Simulation summary

crystal & case & theory & shortest Zn–O bond distance to the ligand's carboxyl O [Å] & maximum Zn–O(carboxyl) bond distance [Å] & Zn–N coordination bond length for the ligand's amine group [Å] & minimum Zn–O(H2O) bond distance [Å] & length of the longest zinc–water bond [Å] \\
\hline
aqueous [Zn(C6H6NO6)(H2O)2]⁻ & distorted octahedral, singlet, ligand bound by 1 amine N and 3 carboxyl O; ligand, in any protonation state: nitrilotriacetate & B3LYP-D4/C-PCM with no outer waters & 2.075 & 2.089 & 2.196 & 2.118 & 2.210 \\